Simulation summary

| formula | system | functional | remark | (+2/+1) charge transition level above the VBM of amorphous In2O3 [eV] |
|---|---|---|---|---|
| N on O's site with added H near the interface of amorphous HfO2 on amorphous In2O3 | 2.3 Å into the amorphous In2O3 from interface 1 | HSE | one site in one model; a metastable level; the glass itself may hold the carrier; the passivant doesn't stay bonded at the defect; includes a wider rearrangement of the stack; its depth differs with its charge; this method missed its lab check | 1.68 |